monoclinic RbTiSe$_{2}$ in C2/c, monoclinic, (001) surface plane, 11.0 Å slab by HSE03 -> ionization potential (IP) 4.64 eV
ZrSe$_{2}$Cl$_{2}$, fluorine-on-chlorine substitution in a sheet, doped with 25% fluorine by r2SCAN meta-GGA (remark: doubtful) -> ionization potential (IP) 6.05 eV